Calculated properties

thermal ALD of Ir on Ir(211) from Ir(hfac)(CO)2, then O2, doses: 10 Pa for 2 s then 100 Pa for 10 s, with 5 s purges, hfac: hexafluoroacetylacetonate by a mean-field microkinetic model on r2SCAN+rVV10//rev-vdW-DF2 (worse than guessing on published processes) (remark: this model missed its lab check; every site acts as a step edge in the model; the precursor already loosens a ligand as it lands; the model has no sink for the precursor's carbon, so any that stays limits growth; crowding rests on a rough rule; no growth of Ir, with solid C favoured; that may be false, as this functional puts deposition too far uphill) -> net Ir gain per ALD cycle at a substrate temperature of 100 °C 0.00 atoms/nm²